Computed values

Crystal; Symmetry; Functional; E above hull [meV/atom]; Density ρ [g/cc]; Spin-orbit-corrected formation energy per atom [eV per atom]
Rb2PbNiBr6; Fm-3m; r2SCAN+U+rVV10; 58; 4.64; -1.249